Simulation summary

formula, case, method, remark, result
an O vacancy with added F near the interface of amorphous SiO2 on amorphous InGaZnO4 (model 2), 6.6 Å into the amorphous InGaZnO4 from interface 1, HSE06 hybrid DFT, one site in one model; a nearby site is lower; a lower state of another sort isn't counted; a lower structure may be missing; not checked against measurements, "reaction energy for defect passivation using F2 molecules as source or sink of atoms, Fermi level at the middle of the amorphous InGaZnO4 band gap (exothermic negative) -4.15 eV; reaction energy for passivating the defect with HF and liberating 1/2 H2, Fermi level at the middle of the amorphous InGaZnO4 band gap (exothermic negative) -1.25 eV"
regular Si-Si bond with added 2 F near the interface of nitrided SiO2 on Si(001), 1.2 Å into the Si from interface 1, HSE06 hybrid DFT, one site in one model; not checked against measurements, "defect passivation energy with chemical potentials set by F2 molecules (Fermi energy at Si midgap, negative if exothermic) -7.61 eV; passivation reaction energy (negative if exothermic) from 2 HF, releasing H2 (Fermi level at mid-gap of Si) -1.80 eV"
an O vacancy with added F near the interface of amorphous HfO2 on amorphous InGaZn4O7, 1.0 Å into the amorphous HfO2 from interface 1, HISS, one site in one model; the defect moves or rebonds away from this site; a lower structure may be missing; not checked against measurements, "reaction energy for defect passivation using F2 molecules as source or sink of atoms, Fermi level at the middle of the amorphous InGaZn4O7 band gap (exothermic negative) -2.31 eV; reaction energy for passivating the defect with HF and liberating 1/2 H2, Fermi level at the middle of the amorphous InGaZn4O7 band gap (exothermic negative) 0.73 eV"
an O vacancy with added F near the interface of amorphous HfO2 on amorphous In2O3, 2.0 Å into the amorphous HfO2 from interface 1, r2SCAN meta-GGA, one site in one model; a lower structure may be missing; not checked against measurements, "reaction energy for defect passivation using F2 molecules as source or sink of atoms, Fermi level at the middle of the amorphous In2O3 band gap (exothermic negative) -3.54 eV; reaction energy for passivating the defect with HF and liberating 1/2 H2, Fermi level at the middle of the amorphous In2O3 band gap (exothermic negative) -0.72 eV"
regular Si-Si bond with added 2 F near the interface of Si4O5N2 on Si(001), 1.0 Å into the Si from interface 1, r2SCAN meta-GGA, one site in one model; not checked against measurements, "defect passivation energy with chemical potentials set by F2 molecules (Fermi energy at Si midgap, negative if exothermic) -7.85 eV; passivation reaction energy (negative if exothermic) from 2 HF, releasing H2 (Fermi level at mid-gap of Si) -2.22 eV"
"missing O atom with F added, near the boundary of amorphous HfO2 on amorphous In3GaZn2O8", 0.5 Å into the amorphous In3GaZn2O8 from interface 1, r2SCAN meta-GGA, one site in one model; a lower structure may be missing; not checked against measurements, "reaction energy for defect passivation using F2 molecules as source or sink of atoms, Fermi level at the middle of the amorphous In3GaZn2O8 band gap (exothermic negative) -4.69 eV; reaction energy for passivating the defect with HF and liberating 1/2 H2, Fermi level at the middle of the amorphous In3GaZn2O8 band gap (exothermic negative) -1.87 eV"
"near-interfacial V_O defect containing 2 added F atoms, a-Al2O3 on a-InGaZnO4", 1.4 Å into the amorphous Al2O3 from interface 2, HISS, one site in one model; a nearby site is lower; a lower state of another sort isn't counted; a lower structure may be missing; not checked against measurements, "reaction energy for defect passivation using F2 molecules as source or sink of atoms, Fermi level at the middle of the amorphous InGaZnO4 band gap (exothermic negative) -5.61 eV; passivation energy, 2 HF in and H2 out, exothermic < 0, Fermi level at amorphous InGaZnO4 mid-gap 0.47 eV"
near-interfacial (V_O + 2 F) defect in the a-Al2O3/bixbyite In2O3(001) heterostructure, 2.4 Å into the bixbyite In2O3 from interface 1, r2SCAN meta-GGA, one site in one model; not checked against measurements, "ΔE_rxn of passivation at EF = (Ec + Ev)/2 of bixbyite In2O3 (reference: F2 molecules, negative = exothermic) -5.80 eV; passivation reaction energy (negative if exothermic) from 2 HF, releasing H2 (Fermi level at mid-gap of bixbyite In2O3) -0.17 eV"
Ge dangling bond (backed by two Si and one Ge) with added F near the interface of SiO2 on relaxed Si0.25Ge0.75(001), 0.9 Å into the Si0.25Ge0.75 from interface 1, HSE06 hybrid DFT, "one site in one model; the site was built around H, so may be tight; a lower structure may be missing; not checked against measurements", "passivation energy referenced to molecular F2 (negative = exothermic, EF at mid-gap of Si0.25Ge0.75) -3.88 eV; passivation reaction energy (negative if exothermic) from HF, releasing 1/2 H2 (Fermi level at mid-gap of Si0.25Ge0.75) -0.97 eV"
Si dangling bond (backed by two Si and one Ge) with added F near the interface of SiO2 on Si0.75Ge0.25(110) strained to Si, 0.9 Å into the Si0.75Ge0.25 from interface 2, r2SCAN meta-GGA, "one site in one model; the site was built around H, so may be tight; a lower structure may be missing; not checked against measurements", "passivation energy referenced to molecular F2 (negative = exothermic, EF at mid-gap of Si0.75Ge0.25) -4.65 eV; passivation reaction energy (negative if exothermic) from HF, releasing 1/2 H2 (Fermi level at mid-gap of Si0.75Ge0.25) -1.83 eV"
"near-interfacial V_O defect containing 2 added F atoms, a-HfO2 on a-InGa3Zn2O8", 6.3 Å into the amorphous InGa3Zn2O8 from interface 1, r2SCAN meta-GGA, one site in one model; a nearby site is lower; a lower state of another sort isn't counted; a lower structure may be missing; not checked against measurements, "reaction energy for defect passivation using F2 molecules as source or sink of atoms, Fermi level at the middle of the amorphous InGa3Zn2O8 band gap (exothermic negative) -6.72 eV; passivation energy, 2 HF in and H2 out, exothermic < 0, Fermi level at amorphous InGa3Zn2O8 mid-gap -1.09 eV"
"near-interfacial V_O defect containing 2 added F atoms, a-Al2O3 on a-In3GaZn2O8", 0.6 Å into the amorphous In3GaZn2O8 from interface 2, HSE06 hybrid DFT, one site in one model; a lower structure may be missing; not checked against measurements, "reaction energy for defect passivation using F2 molecules as source or sink of atoms, Fermi level at the middle of the amorphous In3GaZn2O8 band gap (exothermic negative) -5.79 eV; passivation energy, 2 HF in and H2 out, exothermic < 0, Fermi level at amorphous In3GaZn2O8 mid-gap 0.02 eV"
regular C-C bond with added 2 F near the interface of SiO2 on the polar faces of 4H-SiC (model 4), "1.1 Å into the 4H-SiC from interface 1, the Si face, (0001), of 4H-SiC against SiO2", r2SCAN meta-GGA, one site in one model; the defect moves or rebonds away from this site; not checked against measurements, "energy change on passivation with the atomic chemical potential set by F2 molecules and the Fermi level at the center of the 4H-SiC bandgap (negative if energy is released) -3.48 eV; passivation reaction energy (negative if exothermic) from 2 HF, releasing H2 (Fermi level at mid-gap of 4H-SiC) 2.16 eV"
Ge dangling bond (backed by three Ge) with added F near the interface of nitrided GeO2 on Ge(001), 0.9 Å into the Ge from interface 1, HSE06 hybrid DFT, "one site in one model; the site was built around H, so may be tight; a lower structure may be missing; not checked against measurements", "defect passivation energy with chemical potentials set by F2 molecules (Fermi energy at Ge midgap, negative if exothermic) -3.14 eV; energy of passivation by HF with elimination of 1/2 H2 (EF midway between the Ge VBM and CBM, negative if exothermic) -0.23 eV"
"missing O atom with F added, near the boundary of amorphous Al2O3 on amorphous InGaZn4O7", 1.9 Å into the amorphous Al2O3 from interface 1, HISS, one site in one model; a lower structure may be missing; not checked against measurements, "reaction energy for defect passivation using F2 molecules as source or sink of atoms, Fermi level at the middle of the amorphous InGaZn4O7 band gap (exothermic negative) -3.05 eV; reaction energy for passivating the defect with HF and liberating 1/2 H2, Fermi level at the middle of the amorphous InGaZn4O7 band gap (exothermic negative) -0.01 eV"